Calculated properties

Al<sub>2</sub>In<sub>2</sub>AsP<sub>3</sub> (P3m1)
functional: DFT (PBEsol)
remark: without LO-TO splitting
highest Γ-point phonon frequency: 429 cm⁻¹

Au<sub>2</sub>Tl<sub>2</sub>Se<sub>3</sub>S (Amm2), [010] axis strained uniaxially by +2.4%
functional: MACE-MPA-0 (machine-learned potential)
remark: without LO-TO splitting
highest Γ-point phonon frequency: 291 cm⁻¹

AgCuCdGeS4 (I-4)
functional: DFT (PBEsol)
remark: without LO-TO splitting
highest Γ-point phonon frequency: 362 cm⁻¹

monoclinic GaAlIn2As2Sb2 (Pm, monoclinic)
functional: PET-OMat-S (machine-learned potential)
remark: without LO-TO splitting
highest Γ-point phonon frequency: 313 cm⁻¹

Ir<sub>5</sub>Mo (Cmmm), under 4 GPa
functional: DFT (PBEsol)
remark: without LO-TO splitting
highest Γ-point phonon frequency: 236 cm⁻¹

CsHS<sub>3</sub> (P2<sub>1</sub>)
functional: PET-OMat-S (machine-learned potential)
remark: without LO-TO splitting
highest Γ-point phonon frequency: 1912 cm⁻¹

RhFe<sub>2</sub>Mn (I4/mmm)
functional: r2SCAN meta-GGA
remark: doubtful: it relaxed to a cell whose proportions differ from the given one's by over 8%; without LO-TO splitting
highest Γ-point phonon frequency: 265 cm⁻¹

CoRuTiP<sub>2</sub> (I-4m2)
functional: DFT (PBEsol)
remark: without LO-TO splitting
highest Γ-point phonon frequency: 572 cm⁻¹

CdBi4Sb4Se (R3m)
functional: DFT (PBEsol)
remark: doubtful: it relaxed to a cell whose proportions differ from the given one's by over 8%; without LO-TO splitting
highest Γ-point phonon frequency: 181 cm⁻¹

BiAuTe<sub>2</sub> (R-3m)
functional: PET-MAD-S 1.6 (machine-learned potential)
remark: without LO-TO splitting
highest Γ-point phonon frequency: 113 cm⁻¹

NbHf<sub>2</sub>CN<sub>2</sub> (I4mm)
functional: DFT (PBEsol)
remark: without LO-TO splitting
highest Γ-point phonon frequency: 606 cm⁻¹

Sn<sub>3</sub>Zn<sub>4</sub>GeN<sub>8</sub> (P1), under 10 GPa
functional: HSE06 hybrid DFT
remark: without LO-TO splitting
highest Γ-point phonon frequency: 777 cm⁻¹

Al<sub>2</sub>In<sub>2</sub>PSb<sub>3</sub> (R3m), under biaxial strain of -2% in the (0001) plane
functional: PET-OMat-S (machine-learned potential)
remark: without LO-TO splitting
highest Γ-point phonon frequency: 404 cm⁻¹

ZrBiCuS<sub>4</sub> (Imma), under 1 GPa
functional: SevenNet-0 (machine-learned potential)
remark: without LO-TO splitting
highest Γ-point phonon frequency: 323 cm⁻¹

AlB<sub>3</sub>P<sub>2</sub>As<sub>2</sub> (Cmm2), fixed AlB<sub>3</sub>P<sub>2</sub>Sb<sub>2</sub> cell
functional: r2SCAN meta-GGA
remark: without LO-TO splitting
highest Γ-point phonon frequency: 600 cm⁻¹

NbWRuC (P-6m2)
functional: DFT (PBEsol)
remark: without LO-TO splitting
highest Γ-point phonon frequency: 685 cm⁻¹

Pd2Cu (I4/mmm), on the lattice of Au2Cu
functional: DFT (PBEsol)
remark: without LO-TO splitting
highest Γ-point phonon frequency: 173 cm⁻¹

magnesium hafnate (C2/m)
functional: DFT (PBEsol)
remark: without LO-TO splitting
highest Γ-point phonon frequency: 718 cm⁻¹

YAgMgCa (F-43m)
functional: HSE06 hybrid DFT
remark: without LO-TO splitting
highest Γ-point phonon frequency: 220 cm⁻¹

Mg2Cd2STe3 (Cm)
functional: DFT (PBEsol)
remark: without LO-TO splitting
highest Γ-point phonon frequency: 288 cm⁻¹

PdTiZr<sub>2</sub>Si<sub>4</sub> (Pm)
functional: PET-OMat-S (machine-learned potential)
remark: without LO-TO splitting
highest Γ-point phonon frequency: 397 cm⁻¹

V<sub>2</sub>TiBaO<sub>8</sub> (P-3m1)
functional: DFT (PBEsol)
remark: without LO-TO splitting
highest Γ-point phonon frequency: 975 cm⁻¹

NiCu<sub>2</sub>Ir<sub>2</sub> (C2/m)
functional: DFT (PBEsol)
remark: doubtful: it relaxed to a cell whose proportions differ from the given one's by over 8%; without LO-TO splitting
highest Γ-point phonon frequency: 281 cm⁻¹

Zn<sub>2</sub>LiNaCs<sub>2</sub>O<sub>4</sub> (Cm)
functional: DFT (PBEsol)
remark: without LO-TO splitting
highest Γ-point phonon frequency: 615 cm⁻¹

Sr2Au3Ge (R-3m)
functional: HISS
remark: without LO-TO splitting
highest Γ-point phonon frequency: 145 cm⁻¹

HgZnSn2Bi4 (I-4)
functional: r2SCAN meta-GGA
remark: without LO-TO splitting
highest Γ-point phonon frequency: 158 cm⁻¹

RbCsH<sub>4</sub>P<sub>2</sub> (Pm)
functional: r2SCAN meta-GGA
remark: without LO-TO splitting
highest Γ-point phonon frequency: 2334 cm⁻¹

ZrAg<sub>2</sub>Cl<sub>6</sub> (R-3), under biaxial strain of +2% in the (0001) plane
functional: PET-MAD-S 1.6+D3(BJ) (machine-learned potential)
remark: without LO-TO splitting
highest Γ-point phonon frequency: 318 cm⁻¹

Ag<sub>3</sub>Mg<sub>2</sub>Ca (P4/mmm)
functional: HSE12
remark: without LO-TO splitting
highest Γ-point phonon frequency: 206 cm⁻¹

VGeBi (I4mm)
functional: HSEsol
remark: without LO-TO splitting
highest Γ-point phonon frequency: 250 cm⁻¹

AuTiB (P-3m1)
functional: DFT (PBEsol)
remark: without LO-TO splitting
highest Γ-point phonon frequency: 927 cm⁻¹

AlNi<sub>6</sub>Zr (P4/mmm)
functional: MACE-MPA-0 (machine-learned potential)
remark: without LO-TO splitting
highest Γ-point phonon frequency: 288 cm⁻¹